DFT results

Formula	Symmetry	System	Functional	Result	experiment
LiPd$_2$ScTe$_2$(1 1 2)	P$\bar{4}$m2	-	r²SCAN+rVV10	surface energy σ 0.97 J/m²	-
Ta2CSe	P-3m1	(0001) surface	r²SCAN	workfunction 4.78 eV	-
Sc$_5$BiSb$_4$	P6$_3$/mmc	-	r²SCAN+rVV10	cell volume per atom 25.5 A^3/atom	-
NaTaS$_2$(0001)	P6$_3$/mmc	-	r²SCAN	ionization energy 2.04 eV	-
Ta$_2$Ni$_{10}$BiSe$_3$	Amm2	-	r²SCAN+rVV10	cell volume per atom 15.1 A^3/atom	-
barium cuprate(0 1 0)	Cmcm	-	r²SCAN+U+rVV10	surface energy σ 0.67 J/m²	-
LuFeB$_2$(0 1 1)	Pnma	-	r²SCAN	surface energy σ 2.44 J/m²	-
calcium oxide(10$\bar{1}$0)	P6$_3$/mmc	-	r²SCAN	surface energy σ 0.84 J/m²	CaO (Fm-3m): mean surface energy 1.37 J/m² (powder, 296 K, surface enthalpy from heat of solution, heat of dissolution)
hafnium(IV) nitride(1 0 0)	Pnma	-	r²SCAN	surface energy σ 1.64 J/m²	-
Lu$_2$HfS$_5$	C2/m	-	r²SCAN+D4	density 6.08 g/cm³; formation energy with respect to competing phases 29 meV/atom	-
Cu$_2$Zn$_2$Ge$_3$I$_{12}$	P$\bar{1}$	-	r²SCAN+rVV10	density 5.15 g/cm³; formation energy with respect to competing phases 17 meV/atom; cohesion energy 2.55 eV/atom	-
Cd$_2$Zn$_2$PSe$_2$Br	P1	-	r²SCAN+rVV10	shear modulus μ 18 GPa; E 49 GPa	-
Hf$_2$RuPb	P4/nmm	-	r²SCAN	density 12.81 g/cm³; formation energy with respect to competing phases 144 meV/atom; cohesion energy 5.80 eV/atom; Fermi-level density of states 0.52 per eV per atom	-
NaLi$_2$Sb	Fm$\bar{3}$m	-	HSE	calculated E$_g$ (direct) 2.44 eV; calculated energy gap including spin-orbit interaction 1.01 eV; density 3.36 g/cm³; formation energy with respect to competing phases -10 meV/atom	-
KGa$_3$O$_5$(1 0 0)	Pna2$_1$	-	r²SCAN	surface energy σ 0.80 J/m²	-
Hf$_2$BO	R$\bar{3}$m	-	r²SCAN	E$_{form}$ -1.72 eV/atom	-
IrPt$_4$Cu$_9$Ga$_2$	P4/mmm	-	r²SCAN+rVV10	density 13.57 g/cm³; formation energy with respect to competing phases 99 meV/atom; cohesion energy 4.89 eV/atom; Fermi-level density of states 0.40 per eV per atom	-
tin disulfide(2 1 0)	Fd$\bar{3}$m	-	r²SCAN+rVV10	surface energy σ 0.53 J/m²	-
La$_8$RhTi$_7$Nb$_7$MoO$_{48}$	P1	-	r²SCANh	cell volume per atom 12.6 A^3/atom	-
Mg$_2$ZnTe$_3$O$_{12}$	P$\bar{3}$1m	-	r²SCAN	density 5.55 g/cm³; formation energy with respect to competing phases 70 meV/atom; cohesion energy 4.08 eV/atom	-
PdTi$_7$Si$_{16}$O$_{48}$(1 0 0)	P2	-	r²SCAN	surface energy σ 0.79 J/m²	-
W$_6$PoSe$_6$S$_5$	P31m	-	r²SCAN+D4	shear modulus μ 35 GPa; E 85 GPa	-
OsSbS	Fdd2	-	an optimally tuned hybrid (PBE-based)	tuned amount of Fock exchange in the short range 13.9 %; ⟨r²⟩ − ⟨r⟩² of the Wannier function used for tuning 4.73 Å²	-
Sr$_6$Ti$_4$IrNbV$_{12}$O$_{48}$	P$\bar{1}$	gap: G0W0, wavelength: 589, thickness: 500	an independent-particle absorption spectrum (r²SCAN, shifted to G0W0's gap)	calculated offset of the absorption edge above E$_g$ 0.03 eV; index of refraction at 589 nm 2.22; Δn(589 nm) 0.111	-